Calculated properties

r2SCAN predicts that MgAl2SiN4 (Pmn21, #31) has a ρ of 3.21 g/cm3, a signed distance to the hull of all other phases (positive above) of 4 meV atom⁻¹ and a cohesive energy of the solid of 5.59 eV per atom. r²SCAN+U predicts that Bi3FeO7 (P21, #4) has a ρ of 8.61 g/cm3 and a signed distance to the hull of all other phases (positive above) of 63 meV atom⁻¹. r2SCAN gives YAlS3 (Pnma, #62) a ρ of 3.34 g/cm3, a signed distance to the hull of all other phases (positive above) of 141 meV atom⁻¹ and a cohesive energy of the solid of 5.01 eV per atom. r²SCAN+rVV10 predicts that CdAlAsSe (R3m, #160) has a ρ of 4.85 g/cm3, a signed distance to the hull of all other phases (positive above) of 11 meV atom⁻¹ and a cohesive energy of the solid of 3.37 eV per atom.